Computed values

With HSE06 on r²SCAN geometries, we obtain for an O atom (bonded to 2 In and 1 Zn; 3.73 Å from the defect) at interstitial H (charge -1; as a hydroxyl; nearest metals Zn at 2.4 Å, In at 2.5 Å, Zn at 2.5 Å, Zn at 2.9 Å and Ga at 3.1 Å) in low-density a-InGaZnO4 (ρ = 4.75 g/cm³) (remark: such values missed their lab check; a learned potential made the glass; metals trap two of the electrons, and in HSE06 such forms are almost never as stable as charge +1) a quadrupole coupling C_Q of ¹⁷O of 4.88 MHz.